Computed values

| Crystal | Symmetry | Method | Calculated band-gap energy [eV] | lab value |
|---|---|---|---|---|
| MgZn7Si8Sb4As12 | P1 | r2SCANh | 1.50 | - |
| Sn6SiO8 | P21 | DFT (r2SCAN) | 2.17 | - |
| Cs3GaSe3 | P21/c | r2SCAN+rVV10 | 2.74 | - |
| LiAcS2 | P21/c | hybrid DFT (HSE06) | 3.07 | - |
| Hg8Cd3PtTe8S4 | Cm | r2SCAN+rVV10 | 0.06 | - |
| Rh7B3 | P63mc | revTPSS | 0.00 | band gap = 0 eV (metallic, no gap) |
| SrWN3 | P1 | hybrid DFT (HSE06) | 2.03 | - |
| double perovskite Ca2InOsO6 | - | hybrid DFT (HSE06) | 2.36 | - |